Calculated properties

Task: estimate the HSE06 ΔSCF on r2SCAN+rVV10 geometries result for a C atom (bonded to O and 2 C) of intact adsorbed acetylacetone (enol) on surface-hydroxylated m-HfO<sub>2</sub>(-111) (2.3 OH_t and 2.3 OH_br per nm²) (surface coverage 0.76 nm⁻²) (remark: not checked against measurements; at best metastable, as a reacted form is lower; a bond of the surface opens).
Answer: C 1s BE relative to C coordinated to O and 2 C in acetylacetone vapor (1.25, 1.43 and 1.50 Å from the adjacent heavy atoms) -1.81 eV